DFT results

Calculations on orthorhombic Hf₂ZrPd₄Si₄ (Immm) with WC (remark: doubtful: it includes the strain energy of another functional's geometry) yield an E_form of -0.93 eV atom⁻¹. Calculations on monoclinic ordered Hg₀.₅Zn₀.₅Se (Cm) with PBEsol yield an E_form of -0.43 eV atom⁻¹. Calculations on cubic Ba₂ZnSeO₆ (Fm3̄m) with BEEF-vdW yield an E_form of -1.78 eV atom⁻¹. With HSE06, we obtain for monoclinic Ba₃In₂Bi₄ (C2/m) (remark: doubtful: it includes the strain energy of another functional's geometry) an E_form of -0.77 eV atom⁻¹.